Simulation summary

Ti2Ta2O9 in C2/m, No. 12 | DFT-r2SCAN | formation energy per atom: -3.16 eV atom⁻¹
Cs2AlTe2I in I-4m2, No. 119 | DFT-r2SCAN | formation energy per atom: -1.20 eV atom⁻¹
PbGdFeTiO6 in P21, No. 4 | DFT-r2SCAN | formation energy per atom: -2.62 eV atom⁻¹
TiOSe in I4/m | r2SCAN+rVV10 | formation energy per atom: -2.24 eV atom⁻¹
Mg2TiO3 in P63/mmc, No. 194 | DFT-r2SCAN | formation energy per atom: -2.88 eV atom⁻¹
Ti2NiSi2 in C2/m, No. 12 | DFT-r2SCAN | formation energy per atom: -0.81 eV atom⁻¹
YSiBr5 in P21/m, No. 11 | DFT-r2SCAN | formation energy per atom: -1.49 eV atom⁻¹
CuAl2S4 in Fd-3m, No. 227 | DFT-r2SCAN | formation energy per atom: -0.96 eV atom⁻¹
LTT La2NiO4 | r2SCAN+U | formation energy per atom: -3.04 eV atom⁻¹
Ag2InGaTe4 in I-4, No. 82 | r2SCAN+rVV10 | formation energy per atom: -0.31 eV atom⁻¹
Cu2TaNb3O11 in P-1, No. 2 | r2SCAN+U | formation energy per atom: -2.58 eV atom⁻¹
HfZrO4 in P-4m2, No. 115 | r2SCAN+rVV10 | formation energy per atom: -3.80 eV atom⁻¹
Sr2RhMoO6 in I4/m, No. 87 | r2SCAN+U | formation energy per atom: -2.36 eV atom⁻¹
Li2Ti3N4 in R-3m | DFT-r2SCAN | formation energy per atom: -1.54 eV atom⁻¹
BaReOs3Si4 in Pm, No. 6 | DFT-r2SCAN | formation energy per atom: -0.39 eV atom⁻¹
Ti3Al7C2 in P-3m1 | DFT-r2SCAN | formation energy per atom: -0.39 eV atom⁻¹
Cu3Mg2TaO6 in C2/m | r2SCAN+U | formation energy per atom: -2.20 eV atom⁻¹
Ba3LaZr2Ti2N8 in P4mm | r2SCAN+rVV10 | formation energy per atom: -1.59 eV atom⁻¹
ScHf4C5 in I4/m, No. 87 | DFT-r2SCAN | formation energy per atom: -0.96 eV atom⁻¹
Sc6Os6Ge3SiB2 in P-6 | DFT-r2SCAN | formation energy per atom: -0.74 eV atom⁻¹
double perovskite Ba2ScNbO6 | DFT-r2SCAN | formation energy per atom: -3.42 eV atom⁻¹
Sn4AsSe3 in R-3m, No. 166 | DFT-PBEsol | formation energy per atom: -0.32 eV atom⁻¹
SiC in P63, No. 173 | DFT-r2SCAN | formation energy per atom: -0.21 eV atom⁻¹; vs experiment: SiC (phase not stated): formation enthalpy -65.3 kJ/mol (298 K)
Li4RuSi in P4/nmm, No. 129 | DFT-r2SCAN | formation energy per atom: -0.30 eV atom⁻¹
C2F4 in P21/c, No. 14 | rev-vdW-DF2 | formation energy per atom: -1.20 eV atom⁻¹
CuPtGe2O7 in Cmmm, No. 65 | r2SCAN+U | formation energy per atom: -1.33 eV atom⁻¹
CaN4 in Pnma, No. 62 | DFT-r2SCAN | formation energy per atom: -0.30 eV atom⁻¹
CaPt3S4 in Pm-3n, No. 223 | DFT-r2SCAN | formation energy per atom: -0.94 eV atom⁻¹
Zn5(CN2)4(OH)F in Imm2, No. 44 | r2SCAN+rVV10 | formation energy per atom: -0.47 eV atom⁻¹
Fe2Ru2AlSi3 in Pn-3m, No. 224 | DFT-r2SCAN | formation energy per atom: -0.45 eV atom⁻¹
LiZn2GaO4 in I-42m, No. 121 | DFT-r2SCAN | formation energy per atom: -1.91 eV atom⁻¹
Sc6Zr2N7 in Fm-3m | DFT-r2SCAN | formation energy per atom: -2.01 eV atom⁻¹